crystal & space group & case & functional & remark & result \\
\hline
dinickel boride & I4/mcm & - & DFT-LDA & - & density of states within about 0.2 eV of the Fermi level 0.607 states/eV per atom \\
ScZrRuCo & F-43m & - & hybrid DFT (HSE06) & doubtful: a missing or small moment may come from starting with too little spin, or none & density of states within about 0.2 eV of the Fermi level 0.241 states/eV per atom; mean Fermi velocity 3.801 10⁵ m/s; shear modulus (Hill average) 92.49 GPa; Young's modulus (Hill average) 233.6 GPa; elastic constant C11 310.7 GPa; elastic constant C12 90.97 GPa \\
CuAuSn & P4/nmm & - & hybrid DFT (HSE06) & - & density of states within about 0.2 eV of the Fermi level 0.305 states/eV per atom \\
TiMoRu & P4/nmm & - & HSE12s & - & density of states within about 0.2 eV of the Fermi level 0.480 states/eV per atom \\
Zr2S2SeTe & P3m1 & constrained to the Pt2S2SeTe lattice & rVV10 & - & density of states within about 0.2 eV of the Fermi level 0.227 states/eV per atom \\
Ni2Al & Cmc21 & - & DFT (r2SCAN) & - & density of states within about 0.2 eV of the Fermi level 0.719 states/eV per atom \\
Pd2Tl3 & P-3m1 & - & r2SCAN+SOC & - & density of states within about 0.2 eV of the Fermi level 0.287 states/eV per atom \\
TaW2Mo2C5 & P3m1 & - & HISS & - & density of states within about 0.2 eV of the Fermi level 0.203 states/eV per atom \\
Nb3Ga2 & P4/mbm & - & DFT (PBEsol) & - & density of states within about 0.2 eV of the Fermi level 0.421 states/eV per atom \\
TaFeIrZn & F-43m & - & r2SCAN+rVV10 & - & density of states within about 0.2 eV of the Fermi level 0.134 states/eV per atom \\
VCu & P21/m & - & vdW-DF & - & density of states within about 0.2 eV of the Fermi level 0.998 states/eV per atom; Drude plasma energy (mean over directions) 4.844 eV; resistivity times mean free path, ρλ (mean over directions) 7.822 10⁻¹⁶ Ω m² \\
Sn3TeS3Se2 & P3m1 & - & DFT-LDA & - & density of states within about 0.2 eV of the Fermi level 0.158 states/eV per atom \\
LuZr3N4 & Cmmm & - & revTPSS & - & density of states within about 0.2 eV of the Fermi level 0.265 states/eV per atom \\
Ga2PSb & C2/m & - & HSE12s & - & density of states within about 0.2 eV of the Fermi level 0.370 states/eV per atom; mean Fermi velocity 9.927 10⁵ m/s \\
Sn3Ge4C & P3m1 & +2% [0001] uniaxial strain, lateral dimensions fixed & HSE03 & doubtful & density of states within about 0.2 eV of the Fermi level 0.118 states/eV per atom \\
NbPdS2 & R-3m & - & hybrid DFT (HSE06) & - & density of states within about 0.2 eV of the Fermi level 0.229 states/eV per atom; mean Fermi velocity 5.643 10⁵ m/s \\